Calculated properties

## a single Mg adatom on bare InAs(110)
transition-state theory on r2SCAN+rVV10 results
remark: this method missed its lab check on barriers; the adatom is metastable, as it's lower once it enters or rearranges the surface
k_hop,2 per path, second-easiest direction (T = 25 °C): 6e-08 s⁻¹
k_hop,2 per path, second-easiest direction (T = 100 °C): 0.00067 s⁻¹
k_hop,2 per path, second-easiest direction (T = 250 °C): 28 s⁻¹
k_hop,2 per path, second-easiest direction (T = 400 °C): 10000 s⁻¹

## isolated Mg adatom on the bare InP(110) surface
transition-state theory on r2SCAN+rVV10 results
remark: this method missed its lab check on barriers; the adatom is metastable, as it's lower once it enters or rearranges the surface; the program warned about an electronic state
k_hop,2 per path, second-easiest direction (T = 25 °C): 2.4e-09 s⁻¹
k_hop,2 per path, second-easiest direction (T = 100 °C): 4.9e-05 s⁻¹
k_hop,2 per path, second-easiest direction (T = 250 °C): 4.0 s⁻¹
k_hop,2 per path, second-easiest direction (T = 400 °C): 2100 s⁻¹

## a single Cr adatom on Rh(110)
transition-state theory on PBEsol results
remark: the same calculation in r2SCAN+rVV10 missed its lab check on barriers
k_hop,2 per path, second-easiest direction (T = 25 °C): 1.1e-09 s⁻¹
k_hop,2 per path, second-easiest direction (T = 100 °C): 2e-05 s⁻¹
k_hop,2 per path, second-easiest direction (T = 250 °C): 1.4 s⁻¹
k_hop,2 per path, second-easiest direction (T = 400 °C): 680 s⁻¹

## single Al atom adsorbed on Cu(110) at a biaxial strain of −1.5%
transition-state theory on PBEsol with r2SCAN+rVV10's prefactor results
remark: not checked against measurements
k_hop,2 per path, second-easiest direction (T = 25 °C): 1.1e-07 s⁻¹
k_hop,2 per path, second-easiest direction (T = 100 °C): 0.0010 s⁻¹
k_hop,2 per path, second-easiest direction (T = 250 °C): 35 s⁻¹
k_hop,2 per path, second-easiest direction (T = 400 °C): 11000 s⁻¹